Calculated properties

r2SCAN+U gives FeTi<sub>2</sub>(PO<sub>4</sub>)<sub>3</sub> [R-3c, No. 167] a hull distance of 12 meV/atom and a ρ<sub>calc</sub> of 3.28 g/cm3.